Computed values

With PBE0-D3(BJ)//ωB97X-D3(BJ), we obtain for the gas-phase dissociative ionization e⁻ + SiMe(SH) → Si(SH) + CH3⁺ + 2 e⁻ (remark: not checked against measurements) a thermochemical threshold energy at 0 K of 12.98 eV. With ωB97M-V//ωB97X-D3(BJ), we obtain for the gas-phase dissociative electron attachment e⁻ + RuCpMe → RuMe + Cp⁻ (remark: not checked against measurements; unsure, as CCSD(T) disagrees) a thermochemical threshold energy at 0 K of 2.08 eV. With PBE0-D3(BJ)//ωB97X-D3(BJ), we obtain for the gas-phase dissociative ionization e⁻ + GaF3(py) → GaF2(py) + F⁺ + 2 e⁻ (py: pyridine) (remark: not checked against measurements) a thermochemical threshold energy at 0 K of 22.92 eV. Calculations on the gas-phase ion-pair formation e⁻ + WOCl4(C2H4) → WOCl4⁻ + C2H4⁺ + e⁻ with r2SCAN-D4//ωB97X-D3(BJ) (remark: not checked against measurements) yield a thermochemical threshold energy at 0 K of 7.04 eV. With B2GP-PLYP-D3(BJ)//ωB97X-D3(BJ), we obtain for the gas-phase dissociative electron attachment e⁻ + AsCl2(NEt2) → AsCl2⁻ + NEt2 (remark: not checked against measurements; a ground state's spin is unsure) a thermochemical threshold energy at 0 K of 0.89 eV. With r2SCAN-D4//ωB97X-D3(BJ), we obtain for the gas-phase dissociative ionization e⁻ + Rh(NMe2) → Rh + NMe2⁺ + 2 e⁻ (remark: not checked against measurements; a ground state's spin is unsure; an atom's spin-orbit lowering may be too small; the ion is taken intact, though it has a lower isomer) a thermochemical threshold energy at 0 K of 10.86 eV. With r2SCAN-D4//ωB97X-D3(BJ), we obtain for the gas-phase dissociative electron attachment e⁻ + Hf(vinyl)(OMe)3 → Hf(OMe)3⁻ + C2H3 (remark: not checked against measurements) a thermochemical threshold energy at 0 K of 3.25 eV. Calculations on the gas-phase dissociative ionization e⁻ + IrCp(CO)(PF3) → IrCp(PF3)⁺ + CO + 2 e⁻ with B2GP-PLYP-D3(BJ)//ωB97X-D3(BJ) (remark: not checked against measurements) yield a thermochemical threshold energy at 0 K of 10.21 eV. Calculations on the gas-phase dissociative electron attachment e⁻ + InCl3(PMe3) → InCl3⁻ + PMe3 with r2SCAN-D4//ωB97X-D3(BJ) (remark: not checked against measurements) yield a thermochemical threshold energy at 0 K of -0.99 eV. With r2SCAN-D4//ωB97X-D3(BJ), we obtain for Ga(OH2)⁺ formation from gas-phase GaH(OH2) (e⁻ + GaH(OH2) → Ga(OH2)⁺ + H + 2e⁻) (remark: not checked against measurements) a thermochemical threshold energy at 0 K of 8.08 eV. Calculations on SbI⁺ formation from gas-phase SbI2 (e⁻ + SbI2 → SbI⁺ + I + 2e⁻) with r2SCAN-D4//ωB97X-D3(BJ) (remark: not checked against measurements) yield a thermochemical threshold energy at 0 K of 10.13 eV. With ωB97M-V//ωB97X-D3(BJ), we obtain for the gas-phase dissociative electron attachment e⁻ + InMe(NHtBu) → In(NHtBu)⁻ + CH3 (remark: not checked against measurements) a thermochemical threshold energy at 0 K of 0.76 eV. With PBE0-D3(BJ)//ωB97X-D3(BJ), we obtain for CF2Cl⁺ formation from gas-phase CF3Cl (e⁻ + CF3Cl → CF2Cl⁺ + F + 2e⁻) a thermochemical threshold energy at 0 K of 13.63 eV. With ωB97M-V//ωB97X-D3(BJ), we obtain for the gas-phase dissociative ionization e⁻ + TiF2(NMe2) → TiF(NMe2) + F⁺ + 2 e⁻ (remark: not checked against measurements) a thermochemical threshold energy at 0 K of 23.96 eV. Calculations on the electron-induced dipolar dissociation of gaseous ZrCl3Br into Cl⁻ and ZrCl2Br⁺ with r2SCAN-D4//ωB97X-D3(BJ) (remark: not checked against measurements) yield a thermochemical threshold energy at 0 K of 9.07 eV. With ωB97M-V//ωB97X-D3(BJ), we obtain for the gas-phase DEA pathway of GeH2(SiH3) with GeH2⁻ as the ionic fragment and SiH3 as the neutral fragment (remark: not checked against measurements) a thermochemical threshold energy at 0 K of 1.01 eV. With ωB97M-V//ωB97X-D3(BJ), we obtain for the gas-phase dissociative electron attachment e⁻ + RuCpEt(CO) → RuEt(CO)⁻ + Cp (remark: not checked against measurements; a ground state's spin is unsure) a thermochemical threshold energy at 0 K of 3.41 eV. With CCSD(T)//ωB97X-D3(BJ), we obtain for the gas-phase dissociative ionization e⁻ + ZrCl(NMe2) → ZrCl + NMe2⁺ + 2 e⁻ (remark: not checked against measurements; a ground state's spin is unsure; the ion is taken intact, though it has a lower isomer) a thermochemical threshold energy at 0 K of 13.17 eV. With B2GP-PLYP-D3(BJ)//ωB97X-D3(BJ), we obtain for the gas-phase ion-pair formation e⁻ + RuCpMe(CO)2 → RuCpMe(CO)⁻ + CO⁺ + e⁻ (remark: not checked against measurements) a thermochemical threshold energy at 0 K of 14.96 eV. Calculations on the gas-phase dissociative ionization e⁻ + W(iPr)F5 → WF5 + iPr⁺ + 2 e⁻ with ωB97M-V//ωB97X-D3(BJ) (remark: not checked against measurements) yield a thermochemical threshold energy at 0 K of 9.01 eV. With CCSD(T)//ωB97X-D3(BJ), we obtain for the gas-phase dissociative electron attachment e⁻ + InMe(nPr) → InMe + nPr⁻ (remark: not checked against measurements) a thermochemical threshold energy at 0 K of 0.92 eV. With r2SCAN-D4//ωB97X-D3(BJ), we obtain for the gas-phase ion-pair formation e⁻ + CoHCl → CoCl⁺ + H⁻ + e⁻ (remark: not checked against measurements) a thermochemical threshold energy at 0 K of 10.64 eV. Calculations on PtCl2⁺ formation from gas-phase PtOCl2 (e⁻ + PtOCl2 → PtCl2⁺ + O + 2e⁻) with PBE0-D3(BJ)//ωB97X-D3(BJ) (remark: not checked against measurements; a ground state's spin is unsure) yield a thermochemical threshold energy at 0 K of 12.92 eV. With r2SCAN-D4//ωB97X-D3(BJ), we obtain for the gas-phase dissociative ionization e⁻ + SbH2Me → SbH2 + CH3⁺ + 2 e⁻ (remark: not checked against measurements) a thermochemical threshold energy at 0 K of 12.33 eV.